crystal  space group  system  method  remark  top zone-centre optical mode [cm⁻¹]
CS₁₄  R-3m  at 0.5 GPa  LDA  without LO-TO splitting  1532
TiTaNiAl₅  P2  -  EAM (force field)  doubtful: it relaxed to a cell whose proportions differ from the given one's by over 8%; without LO-TO splitting  330
WPt₆Sn  P4/mmm  -  MACE-MPA-0 (machine-learned potential)  without LO-TO splitting  163
TaCoPtAl₅  Pmm2  -  MACE-MPA-0 (machine-learned potential)  without LO-TO splitting  359
Sc₂Ti₂BiSb  I4mm  -  r²SCAN  without LO-TO splitting  258
Ba₂SrAl₂SnSe₉  P-3m1  -  MACE-MPA-0 (machine-learned potential)  without LO-TO splitting  262
GeSeTe  -  nanosheet, -1% biaxial strain in its plane  SevenNet-0 (machine-learned potential)  without LO-TO splitting  221
Rb₄IrS₄  C2/m  -  MACE-MPA-0 (machine-learned potential)  not the ground state; without LO-TO splitting  351
Hf₂TaGe₆  C222  -  MACE-MPA-0 (machine-learned potential)  without LO-TO splitting  216
CoNi₃TaGe  P3m1  -  MACE-MPA-0 (machine-learned potential)  without LO-TO splitting  286
Al₃Sc₂In₂N₇  I4/mmm  -  PET-OMat-S (machine-learned potential)  without LO-TO splitting  807
C10H8Cl2F2N2Pt  P-1  -  rVV10  without LO-TO splitting  3158
Sc2PtAl4Sn2  I4/mmm  -  SevenNet-0 (machine-learned potential)  without LO-TO splitting  314
Zr₂CoNiBi₂  P-4m2  -  PBEsol  without LO-TO splitting  218
BaPdO₃  P6₃mc  -  PBEsol  without LO-TO splitting  601
NbV₂Sn  Ama2  -  PBEsol  without LO-TO splitting  247